| compound | space group | case | theory | remark | formation energy E_f [eV] |
|---|---|---|---|---|---|
| orthorhombic Ag3SiTe4 | No. 31 | neutral missing Te atom (site 2 of 3), 32-atom cell, from the pure elements | DFT (r2SCAN) | - | 1.4 |
| orthorhombic Fr4AuCl3 | No. 65 | neutral Cl antisite on the Au site, 32-atom cell, from the pure elements | DFT (PBEsol) | - | -3.8 |
| trigonal LiSrCuF6 | No. 149 | neutral He in an interstitial position, 27-atom cell, from the pure elements | TM | doubtful: it includes the strain energy of another functional's geometry | 0.3 |
| TaWMoP3 | R3 | neutral W interstitial, 24-atom cell, from the pure elements | SG4 | doubtful: it includes the strain energy of another functional's geometry | 7.6 |
| rhombohedral Ti4WAl2C3 | No. 160 | neutral missing W atom, 40-atom cell, from the pure elements | optPBE-vdW | doubtful: it includes the strain energy of another functional's geometry | 2.6 |
| Ti3Ir2NiAl3 | P-62m | neutral Ti vacancy, 27-atom cell, from the pure elements | SevenNet-0 (machine-learned potential) | - | 2.2 |
| LaMn2Al2C | P4/mmm | neutral C-on-Al antisite, 24-atom cell, from the pure elements | DFT (PBEsol) | - | 1.1 |
| Ti3AuC | Pm-3m | neutral C vacancy, 40-atom cell, from the pure elements | PET-OMAD-S (machine-learned potential) | - | 2.6 |
| rhombohedral Y8GeSe3S3 | No. 166 | neutral missing Se atom, 30-atom cell, from the pure elements | DFT (PBEsol) | - | 4.0 |
| rhombohedral Hf3Zr3NbN8 | No. 166 | neutral missing Zr atom, 30-atom cell, from the pure elements | PET-OMat-S (machine-learned potential) | - | 3.4 |
| Y2PdGe2 | P4/mbm | neutral Y vacancy, 30-atom cell, from the pure elements | hybrid DFT (HSE06) | doubtful: it includes the strain energy of another functional's geometry | 3.4 |
| orthorhombic Nb2WMo3 | No. 65 | neutral Nb antisite on the W site, 36-atom cell, from the pure elements | DFT (r2SCAN) | - | -0.2 |
| hexagonal WMo3S4Te4 | No. 187 | neutral missing S atom (next to 3 W), 48-atom cell, from the pure elements | DFT (LDA) | doubtful: it includes the strain energy of another functional's geometry | 4.6 |
| orthorhombic Ga4Al3P7 | No. 44 | neutral missing P atom (site 1 of 4), 28-atom cell, from the pure elements | SevenNet-0 (machine-learned potential) | - | 3.0 |
| TiAl7 | Fm-3m | neutral Al vacancy (next to 12 Al), 32-atom cell, Al-rich | DFT (r2SCAN) | - | 0.0 |
| Mg2PdAu4Zn | P4/mmm | neutral Zn-on-Mg antisite (next to 8 Au and 4 Zn), 32-atom cell, from the pure elements | hybrid DFT (HSE06) | doubtful: it includes the strain energy of another functional's geometry | 0.6 |
| trigonal SrCaPt8B2 | No. 162 | neutral missing Pt atom (13-fold site), 36-atom cell, from the pure elements | DFT (PBEsol) | - | 1.9 |
| Zn2Cr3GaSe8 | R-3m | neutral Ga interstitial, 28-atom cell, from the pure elements | MACE-MPA-0 (machine-learned potential) | not the ground state | 1.0 |
| In3PSb2 | P-3m1 | neutral P-on-Sb antisite, 24-atom cell, from the pure elements | hybrid DFT (HSE06) | doubtful: it includes the strain energy of another functional's geometry | 0.1 |
| La6PtZn5 | C2/m | neutral Zn vacancy (next to 8 La, 2 Pt and 4 Zn), 36-atom cell, from the pure elements | DFT (r2SCAN) | - | 0.9 |
| rhombohedral Sc2MoAl3 | No. 166 | neutral Mo antisite on the Sc site, 24-atom cell, from the pure elements | DFT (r2SCAN) | - | 1.7 |
| monoclinic RbKTl2Cl4 | No. 10 | neutral K antisite on the Rb site, 32-atom cell, from the pure elements | SevenNet-0 (machine-learned potential) | - | 0.0 |
| tetragonal SnGeO2 | No. 129 | neutral Sn self-interstitial, 32-atom cell, from the pure elements | hybrid DFT (HSE06) | doubtful: it includes the strain energy of another functional's geometry | 5.3 |
| LaPdCuZn | R3m | neutral Zn vacancy, 32-atom cell, from the pure elements | DFT (r2SCAN) | - | 1.4 |
| monoclinic Rh3NiB2 | No. 12 | neutral missing B atom (6-fold site), 36-atom cell, from the pure elements | DFT (r2SCAN) | - | 2.6 |
| Mo2SeTe3 | - | neutral Mo antisite on the Se site in a sheet, 36-atom cell, from the pure elements | hybrid DFT (HSE06) | doubtful: it includes the strain energy of another functional's geometry | 4.9 |
| La4AlSn3 | Pmm2 | neutral La vacancy (next to 7 Sn), 32-atom cell, from the pure elements | DFT (PBEsol) | - | 2.9 |
| tetragonal Zr2Pd2Ag2InAl | No. 115 | neutral missing In atom, 32-atom cell, from the pure elements | WC | doubtful: it includes the strain energy of another functional's geometry | 3.0 |
| hexagonal TiBiSe2 | No. 187 | neutral Ti antisite on the Bi site, 36-atom cell, from the pure elements | GAM | doubtful: it includes the strain energy of another functional's geometry | 0.2 |
| Mg3Cd3S4Te2 | Pm | neutral S vacancy (next to 3 Cd and 1 Mg), 24-atom cell, from the pure elements | SevenNet-l3i5 (machine-learned potential) | - | 2.6 |
| trigonal BeCdHgS3 | No. 156 | neutral missing S atom (next to 3 Cd and 1 Hg), 24-atom cell, from the pure elements | AM05 | doubtful: it includes the strain energy of another functional's geometry | 1.7 |
| trigonal Pt3TeS2Se3 | No. 156 | neutral missing S atom (site 1 of 2), 36-atom cell, from the pure elements | rVV10 | - | 1.9 |